Compound & Symmetry & System & Functional & Remark & Result \\
\hline
palladium monosilicide & #62 & oxygen at an interstitial site (O$_{i}$) & DFT (r2SCAN) & not checked against measurements & E$_f$ − E$_f$,min for O sites, Pd-rich limit bounded by zero native defect formation energy 0.72 eV; formation energy relative to the most stable O site, at the midpoint of the chemical potential range 1.13 eV \\
Ni$_5$Al$_3$ & #65 & oxygen-vacancy pair (O$_{i}$–V$_{Ni}$), Ni vacancy at Wyckoff 2a, a < b setting & DFT (r2SCAN) & not checked against measurements; a lower pair with a displaced host atom isn't counted & E$_f$ − E$_f$,min for O sites, Ni-rich limit bounded by zero native defect formation energy 0.70 eV; E$_f$ − E$_f$,min for O sites, Al-rich limit bounded by zero native defect formation energy 0.70 eV; formation energy relative to the most stable O site, at the midpoint of the chemical potential range 0.70 eV \\
AuAl & P21/m & interstitial O next to a vacancy of Al, vacancy on the 2e Al site whose nearest neighbor is Au at 2.59 Å, cell with β = 92° & DFT (r2SCAN) & not checked against measurements; a lower pair with a displaced host atom isn't counted; only metastable, as the same atoms are lower as a pair & E$_f$ − E$_f$,min for O sites, Au-rich limit bounded by zero native defect formation energy 1.25 eV; E$_f$ − E$_f$,min for O sites, Al-rich limit bounded by zero native defect formation energy 3.18 eV; formation energy relative to the most stable O site, at the midpoint of the chemical potential range 2.22 eV \\
Al$_2$Y & #227 & oxygen-vacancy pair (O$_{i}$–V$_{Y}$) & DFT-PBEsol & not checked against measurements & E$_f$ − E$_f$,min for O sites, Al-rich limit bounded by zero native defect formation energy 0.49 eV; E$_f$ − E$_f$,min for O sites, Y-rich limit bounded by zero native defect formation energy 2.88 eV; formation energy relative to the most stable O site, at the midpoint of the chemical potential range 1.68 eV \\
Al$_2$Ti & #65 & oxygen-vacancy pair (O$_{i}$–V$_{Al}$), Al(4j) vacancy, axes chosen with b > a & DFT (r2SCAN) & not checked against measurements & E$_f$ − E$_f$,min for O sites, Al-rich limit bounded by zero native defect formation energy 1.39 eV; E$_f$ − E$_f$,min for O sites, Ti-rich limit bounded by zero native defect formation energy 0.62 eV; formation energy relative to the most stable O site, at the midpoint of the chemical potential range 1.00 eV \\
Al$_8$Mo$_3$ & #12 & oxygen-vacancy pair (O$_{i}$–V$_{Mo}$), empty 2a Mo site, setting with β = 101° & DFT (r2SCAN) & not checked against measurements & E$_f$ − E$_f$,min for O sites, Al-rich limit bounded by zero native defect formation energy 0.00 eV; E$_f$ − E$_f$,min for O sites, Mo-rich limit bounded by zero native defect formation energy 1.26 eV; formation energy relative to the most stable O site, at the midpoint of the chemical potential range 0.00 eV \\
nickel monosilicide & #62 & oxygen at an interstitial site (O$_{i}$), after kicking one nickel atom out of its site & DFT (r2SCAN) & not checked against measurements & E$_f$ − E$_f$,min for O sites, Ni-rich limit bounded by zero native defect formation energy 0.55 eV; E$_f$ − E$_f$,min for O sites, Si-rich limit bounded by zero native defect formation energy 2.05 eV; formation energy relative to the most stable O site, at the midpoint of the chemical potential range 0.99 eV \\